DFT results

When a substrate-free Hf0.5Zr0.5O2 film with a thickness of 6 cation layers, cut parallel to the (001) plane of the polar Pca21 crystal (polarization along c, Hf and Zr on alternating planes, (1×2) surface cell of 53 Å² with 1 extra F⁻ on the positive side and 1 F on O sites on the negative side) is calculated with HSE06 on r²SCAN+rVV10 geometries (remark: not checked against measurements; includes the effect of the field from its faces' net charge; rough, as the bare film leaves this phase), the per-pair energy of placing charges on the bare film's surfaces by reaction with HF and elimination of H2O (negative means energetically favourable) is -0.532 eV. We ran HSE06 on r²SCAN+rVV10 geometries on a substrate-free HfO2 film with a thickness of 8 cation layers, cut parallel to the (001) plane of the polar Pca21 crystal (spontaneous polarization along c, positive termination gains 1 F⁻ and negative termination has 1 O swapped for F, both per 26 Å²) (remark: not checked against measurements; rough, as the bare film leaves this phase) and found that its per-pair energy of placing charges on the bare film's surfaces by reaction with HF and elimination of H2O (negative means energetically favourable) is -0.727 eV. We ran r²SCAN on r²SCAN+rVV10 geometries on a free-standing (001) film of 3 cation layers cut from polar orthorhombic (Pca21) ZrO2 (polar axis c, with 1 × (F⁻ added on the positive face and O replaced by F on the negative face) per 27 Å² cell) (remark: not checked against measurements; rough, as the bare film leaves this phase) and found that its per-pair energy of placing charges on the bare film's surfaces by reaction with HF and elimination of H2O (negative means energetically favourable) is -1.434 eV.